DFT results

AlBP2 (space group P3m1, trigonal), P = 10 GPa
functional: r2SCAN meta-GGA
change in volume: -7.601 %

TaVCu6Zn4 (space group I4/mmm, tetragonal), P = 15 GPa
functional: r2SCAN meta-GGA
change in volume: -7.933 %

In3Al2P3As2 (space group R3m, rhombohedral), P = 3 GPa
functional: HSE06 hybrid DFT
change in volume: -3.791 %

gamma-InSe (space group R3m), at 3 GPa
functional: r2SCAN+D3(BJ)
change in volume: -8.085 %

Ca4BiTe2Br (space group I4/mmm, tetragonal), P = 0.5 GPa
functional: HSE06 hybrid DFT
change in volume: -1.434 %

AlB2-type CaSi2, P = 5 GPa
functional: r2SCAN meta-GGA
change in volume: -6.586 %

CuPS3 (space group P42/mnm, tetragonal), P = 6 GPa
functional: r2SCAN meta-GGA
change in volume: -14.15 %

CuPt-ordered InAlP2, P = 6 GPa
functional: r2SCAN meta-GGA
change in volume: -6.414 %

Sb2S2Se (space group R-3m), at 1 GPa
functional: HSE06+D3
change in volume: -3.402 %

LaAgCdSb2 (space group P3m1, trigonal), P = 1 GPa
functional: HSE06 hybrid DFT
change in volume: -1.739 %

SnPtS4 (space group P-3m1), at 2 GPa
functional: r2SCAN+D3(BJ)
change in volume: -5.349 %

AuIn3As2Te2 (space group P-4m2, tetragonal), P = 8 GPa
functional: r2SCAN meta-GGA
change in volume: -10.84 %

Ge3Si (space group P-4m2, tetragonal), P = 8 GPa
functional: r2SCAN meta-GGA
change in volume: -8.174 %

NaCaLuH6 (space group P-6, hexagonal), P = 5 GPa
functional: HSE06 hybrid DFT
change in volume: -8.115 %

GeBi2Se4 (space group R-3m, rhombohedral), P = 0.5 GPa
functional: r2SCAN+rVV10
change in volume: -1.280 %

CS14 (space group R-3m, rhombohedral), P = 4.5 GPa
functional: HSE06+D3
change in volume: -24.78 %